1. amorphous GeAsS (atomic ratio Ge:As:S = 6:15:79): r2SCAN with HSE06's shift (remark: a learned potential made the glass; this method failed a lab check: Tauc gap, between like materials) calculated Tauc gap 2.43 eV
2. amorphous Zr₂₅.₂Al₉.₈O₆₅: r2SCAN with HSE06's shift (remark: a learned potential made the glass) calculated Tauc gap 5.21 eV, refractive index n at λ = 633 nm 2.079
3. amorphous Si oxynitride with 78% N: r2SCAN with HSE06's shift (remark: a learned potential made the glass) calculated Tauc gap 4.70 eV, refractive index n at λ = 633 nm 1.918
4. amorphous Si63Ca37 oxynitride with 48% N: r2SCAN with HSE06's shift (remark: a learned potential made the glass) calculated Tauc gap 5.08 eV, refractive index n at λ = 633 nm 1.836
5. amorphous GeSbTeS (atomic ratio Ge:Sb:Te:S = 25:5:53:17): r2SCAN with HSE06's shift (remark: a learned potential made the glass; this method failed a lab check: Tauc gap, between like materials) calculated Tauc gap 0.831 eV
6. amorphous Al₂₂.₆Ca₂₁.₇O₅₅.₇: r2SCAN with HSE06's shift (remark: a learned potential made the glass) calculated Tauc gap 5.35 eV, refractive index n at λ = 633 nm 1.704
7. amorphous La₁₃.₅Ti₁₁Hf₆Si₅O₆₄.₄: r2SCAN with HSE06's shift (remark: a learned potential made the glass) calculated Tauc gap 4.54 eV, refractive index n at λ = 633 nm 2.058
8. amorphous Si₃₀.₈B₃O₆₆.₂: r2SCAN with HSE06's shift (remark: a learned potential made the glass) calculated Tauc gap 8.31 eV, refractive index n at λ = 633 nm 1.464